Computed values

We ran PBEsol on r²SCAN geometries on one impact of a neutral 25 eV Ar atom on Si(100)-(2×1):Br with one Br per dimer Si atom (incident along the normal, aimed at a point 0.1 Å from the highest Si atom, on a line that passes 0.77 Å from Br 2.1 Å above the top and 0.10 Å from Si at the top, slab at 0 K) (remark: not checked against measurements; one trajectory, not a mean) and found that its lasting change in total energy on going from the undisturbed target and free incident particle to the relaxed target plus any departed particles at rest is 3.24 eV. We ran PBEsol on r²SCAN geometries on one impact of a neutral 50 eV Ne atom on adsorbate-free monoclinic HfO2(-111) (incident along the normal, aimed at a point 0.1 Å from the highest Hf atom, on a line that passes 1.69 Å from O at the top and 0.10 Å from Hf 0.9 Å below the top, slab at 0 K) (remark: not checked against measurements; the pseudopotentials make the closest collision's repulsion too high; one trajectory, not a mean; too near zero to tell its sign) and found that its lasting change in total energy on going from the undisturbed target and free incident particle to the relaxed target plus any departed particles at rest is 0.11 eV. We ran r2SCAN on one impact of a neutral 25 eV Ar atom on bare p(2×2)-reconstructed Si0.5Ge0.5(100) surface with buckled dimers (incident along the normal, on a line that passes 0.80 Å from Ge at the top and 1.81 Å from Ge 1.5 Å below the top, slab at 0 K) (remark: not checked against measurements; a longer run might end differently; one trajectory, not a mean) and found that its lasting change in total energy on going from the undisturbed target and free incident particle to the relaxed target plus any departed particles at rest is 1.39 eV.